[HSE06@PBE] CdS [P63mc], +0.5% biaxial strain in the (10-10) plane: computed bandgap = 2.02 eV [experiment: unstrained CdS (sphalerite, F-43m): band gap 2.4 eV]
[r2SCAN+D3(BJ)-ATM] cubic diamond (C): computed bandgap = 4.36 eV [experiment: band gap 5.47 eV (diamond, 300 K)]